DFT results

r2SCAN+rVV10 gives the band of the symmetric Zn-O stretch of O bonded to Al and two Zn (mixed with the Zn-O stretch of OH bonded to two Zn; In-O stretch of OH bonded to Al and In; one mode per cell) at the reacting site after the step O-AlCl2* + H2O → O-AlCl(OH)* + HCl (earlier: AlCl3 monomer binds at O-H and loses Cl as HCl) on amorphous InGaZnO₄ with 6.9 OH/nm² (1.2 nm² cell) (remark: one small patch, and a learned potential made the glass; noisy force constants; the product may have lower forms) a longitudinal interatomic force constant (Cartesian IFC) of the bond of 7.9 eV/Å².